{"compound": "monoclinic HfO2", "space_group": "P21/c, monoclinic", "system": "S–Si complex (S_{O}–Si_{Hf}), charge +1, spin 1/2, on the O site with 4 Hf at a mean 2.20 Å, about C1 symmetry, nucleus: O with 3 Hf at 2.12 to 2.19 Å and 1 S at 2.35 Å, 2.35 Å from the atom with the most spin", "method": "HSE", "remark": "this charge is never the stable one", "net p spin on the atom (in its PAW sphere) [electrons]": 0.309}
{"compound": "gallium nitride GaN", "system": "Ge–Li complex (Ge_{Ga}–Li_{Ga}), charge 0, spin 1/2, about Cs symmetry, nucleus: N with 3 Ga at 1.94 Å, with the most spin", "method": "HSE", "net p spin on the atom (in its PAW sphere) [electrons]": 0.520}
{"compound": "monoclinic ZrO2", "space_group": "P21/c, monoclinic", "system": "Ti–F complex (Ti_{Zr}–F_{i}), charge -2, spin 1/2, about C1 symmetry, nucleus: O with 1 Ti at 2.00 Å and 2 Zr at 2.03 to 2.04 Å, 2.0 Å from the atom with the most spin", "method": "HSE", "net p spin on the atom (in its PAW sphere) [electrons]": -0.001}
{"compound": "HfSiO4", "space_group": "I41/amd", "system": "Co on Hf's site, charge +1, spin 3, about C1 symmetry, nucleus: O with 1 Si at 1.62 Å, 1 Co at 2.03 Å and 1 Hf at 2.11 Å, 2.03 Å from the atom with the most spin", "method": "HSE", "remark": "a lower, rearranged state exists; the ground state is unsure", "net p spin on the atom (in its PAW sphere) [electrons]": 0.125}
{"compound": "low quartz (SiO2)", "system": "Hf–S complex (Hf_{Si}–S_{O}), charge -1, spin 1/2, about C1 symmetry, nucleus: O with 1 Si at 1.59 Å and 1 Hf at 1.94 Å, 1.94 Å from the atom with the most spin", "method": "HSE", "remark": "this charge is never the stable one", "net p spin on the atom (in its PAW sphere) [electrons]": 0.004}
{"compound": "wurtzite AlN", "space_group": "P63mc", "system": "Zr on Al's site next to a vacancy of N, charge 0, spin 1, about Cs symmetry, nucleus: N with 4 Al at 1.90 to 1.94 Å and 1 Zr at 2.86 Å, 2.86 Å from the atom with the most spin", "method": "HSE", "net p spin on the atom (in its PAW sphere) [electrons]": 0.026}
{"compound": "ordered Hf0.5Zr0.5O2", "space_group": "Pc, monoclinic", "system": "Ga–Ta complex (Ga_{Hf}–Ta_{Hf}), polar orthorhombic phase, Hf and Zr in alternate (001) planes, charge -1, spin 1/2, about C1 symmetry, nucleus: O with 1 Ta at 2.04 Å, 1 Zr at 2.13 Å and 1 Hf at 2.15 Å, 2.04 Å from the atom with the most spin", "method": "HSE", "net p spin on the atom (in its PAW sphere) [electrons]": 0.003}
{"compound": "θ-Al2O3", "system": "Mg–N complex (Mg_{Al}–N_{O}), charge +1, spin 1/2, on the O site with 3 Al at a mean 1.83 Å and the Al site with 6 O at a mean 1.93 Å, about C1 symmetry, nucleus: N with 1 O at 1.38 Å and 2 Al at 1.91 to 2.10 Å, part of the defect and with the most spin", "method": "HSE", "net p spin on the atom (in its PAW sphere) [electrons]": 0.481}
{"compound": "wurtzite ZnO", "space_group": "P63mc", "system": "Os on Zn's site, charge +3, spin 1/2, about Cs symmetry, nucleus: O with 1 Os at 1.79 Å and 2 Zn at 2.16 Å, 1.79 Å from the atom with the most spin", "method": "HSE", "net p spin on the atom (in its PAW sphere) [electrons]": 0.102}
{"compound": "cubic Y2O3", "space_group": "Ia-3", "system": "Al on Y's site next to N on O's site, charge 0, spin 1/2, on the Y site with 6 O at a mean 2.28 Å, about C1 symmetry, nucleus: O with 3 Y at 2.17 to 2.20 Å, 2.83 Å from the atom with the most spin", "method": "HSE", "net p spin on the atom (in its PAW sphere) [electrons]": 0.039}
{"compound": "beta-Ga2O3", "space_group": "C2/m", "system": "Ca on Ga's site next to Si on Ga's site, charge +1, spin 1/2, on the Ga site with 4 O at a mean 1.84 Å and the Ga site with 6 O at a mean 2.00 Å, about C1 symmetry, nucleus: O with 2 Ga at 1.91 to 2.06 Å and 1 Ca at 2.32 Å, with the most spin", "method": "HSE", "net p spin on the atom (in its PAW sphere) [electrons]": 0.681}
{"compound": "cubic BN", "system": "Si–Si complex (Si_{B}–Si_{B}), charge +1, spin 1/2, about C2v symmetry, nucleus: N with 3 B at 1.55 to 1.57 Å and 1 Si at 1.70 Å, 1.7 Å from the atom with the most spin, mean of 4 alike", "method": "HSE", "net p spin on the atom (in its PAW sphere) [electrons]": 0.016}